Calculations on CrVW₂ (space group P4/mmm, No. 123) with r²SCAN yield a reflectance at a wavelength of 450 nm of 58 %, a reflectance at a wavelength of 550 nm of 58 %, a reflectance at a wavelength of 633 nm of 57 % and a reflectance at a wavelength of 650 nm of 57 %.

Calculations on NiPt₃ (space group C2/m, No. 12) with r²SCAN yield a reflectance at a wavelength of 450 nm of 67 %, a reflectance at a wavelength of 550 nm of 71 %, a reflectance at a wavelength of 633 nm of 73 % and a reflectance at a wavelength of 650 nm of 73 %.

Calculations on Ni₂Pd₂SiSn (space group P4mm, No. 99) with r²SCAN yield a reflectance at a wavelength of 450 nm of 47 %, a reflectance at a wavelength of 550 nm of 53 %, a reflectance at a wavelength of 633 nm of 55 % and a reflectance at a wavelength of 650 nm of 56 %.

Calculations on CrNiV₆ (space group Cmmm, No. 65) with r²SCAN yield a reflectance at a wavelength of 450 nm of 54 %, a reflectance at a wavelength of 550 nm of 60 %, a reflectance at a wavelength of 633 nm of 63 % and a reflectance at a wavelength of 650 nm of 64 %.

Calculations on Ag₅Al₇ (space group Amm2, No. 38) with r²SCAN yield a reflectance at a wavelength of 450 nm of 74 %, a reflectance at a wavelength of 550 nm of 77 %, a reflectance at a wavelength of 633 nm of 77 % and a reflectance at a wavelength of 650 nm of 78 %.

Calculations on CoLa₂Mg (space group C2/m, No. 12) with r²SCAN yield a reflectance at a wavelength of 450 nm of 55 %, a reflectance at a wavelength of 550 nm of 54 %, a reflectance at a wavelength of 633 nm of 55 % and a reflectance at a wavelength of 650 nm of 56 %.

With r²SCAN, we obtain for Cd₄Mg₃Zr (space group P4/mmm, No. 123) a reflectance at a wavelength of 450 nm of 56 %, a reflectance at a wavelength of 550 nm of 59 %, a reflectance at a wavelength of 633 nm of 61 % and a reflectance at a wavelength of 650 nm of 62 %.

With r²SCAN, we obtain for As₂MoTi (space group P3̄m1, No. 164) a reflectance at a wavelength of 450 nm of 47 %, a reflectance at a wavelength of 550 nm of 54 %, a reflectance at a wavelength of 633 nm of 56 % and a reflectance at a wavelength of 650 nm of 57 %.